DFT results

Ge9C [R3m], (11-20) surface, 3.9 Å film / DFT-LDA / E_vac − E_VBM: 4.65 eV
PRhTa (001) [Pnma, no. 62], d_slab = 10.7 Å / HISS / density of electronic states g(E) within roughly 0.2 eV on either side of the Fermi level: 0.560 states/eV per atom
BiCHf2 (11-20) [P6_3/mmc, no. 194], d_slab = 5.1 Å / r²SCAN / surface formation energy: 1.69 J/m^2
C14 HfMn2 [P6_3/mmc, no. 194], Zr dopant on a Hf site, 1 out of 12 / r²SCAN (remark: doubtful) / density of electronic states g(E) within roughly 0.4 eV on either side of the Fermi level: 0.846 states/eV per atom / DOS spin polarization near EF: -4.20 % / net spin magnetic moment per cell: 30.04 μ_B / maximum atom-resolved spin moment: 3.372 μ_B
Ni4Ti3 [R-3, no. 148], Na dopant on a Ni site (14-fold site), 1 out of 16 / r²SCAN+rVV10 / substitution energy E_sub: 2.78 eV
RhTa (101) [P4/mmm, no. 123], d_slab = 9.1 Å / GGA-PBEsol (remark: doubtful: the cells may differ in a second way, such as a distortion that only some of them made, so their differences needn't come from the stated change) / density of electronic states g(E) within roughly 0.2 eV on either side of the Fermi level: 0.887 states/eV per atom
MnRhCoGa [F-43m], (110) surface, 8.2 Å film / HSE (remark: doubtful: it includes the strain energy of another functional's geometry) / surface formation energy: 1.64 J/m^2
orthorhombic NiO3Y (001), d_slab = 10.3 Å / HSE (remark: doubtful) / conduction band minimum below the vacuum level: 6.03 eV
LaCuZnGa2 [I-4m2], (100) surface, 8.5 Å film / DFT-LDA / calculated VBM–CBM gap: 0.00 eV
Cu2HfS3 (110) [C2/m, no. 12], d_slab = 7.2 Å / GGA-PBEsol / surface formation energy: 0.62 J/m^2
Ag3Pt3Te8 [R-3m, no. 166], neutral native Pt interstitial, 28-atom supercell, referenced to the pure elements / GGA-PBEsol / defect formation enthalpy ΔHf: -0.25 eV
Ir2MgSn2 (0001) [P-3m1, no. 164], d_slab = 10.8 Å / r²SCAN / nearest-neighbor distance averaged over all atoms: 2.695 Å / film thickness (nucleus to nucleus): 9.019 Å / minimum interatomic distance: 2.666 Å
TaNiGe [P-62m], neutral Ni vacancy, 27-atom cell, from the pure elements / HSE (remark: doubtful: it includes the strain energy of another functional's geometry) / defect formation enthalpy ΔHf: 1.49 eV
BMg3N3 [P4/mmm, no. 123] / DFT-LDA / calculated energy gap between occupied and unoccupied states: 0.026 eV
S5SnSr4 [I4/m, no. 87] / r²SCAN / a: 9.511 Å / c: 6.001 Å / D_calc: 3.851 g/cm³ / nearest-neighbor distance averaged over all atoms: 2.993 Å / average distance between Sr and its 6 nearest neighbours: 3.009 Å
Ba2S3Y, slab cut parallel to the (10-10) plane, thickness ≈ 14 Å, indices referred to the ordered cell, Ca substituted for the outermost Ba / HSE12s+SOC / calculated VBM–CBM gap: 0.00 eV